Q: What does HSE06 give for the point defect Pt_Fe in CaFe6Ge6 (space group #191) (1 out of 18) (remark: doubtful: it includes the strain energy of another functional's geometry)?
A: The energy of substitution is -1.43 eV.

Task: estimate the HSE06 result for the point defect Cu_i⁰ in RaCuB2O5 (space group #5) (supercell size: 27 atoms) (remark: doubtful).
Answer: computed largest Eg near the Fermi energy 1.900 eV and total magnetization of the cell 2 Bohr magnetons